At the r2SCAN level, Pd diffusion along the coincidence interface of Cu(111) with Si-terminated 3C-SiC(111) (matched at 13:9 surface cells, rotated by 13.9°, SiC strained by -1.4% and -1.4%) (remark: this method missed its lab check; an idealized interface) shows an E_m(Pd_Cu–V_Cu) along [-101] of 0.88 eV and an E_m(Pd_Cu–V_Cu) along [1-21] of 0.88 eV.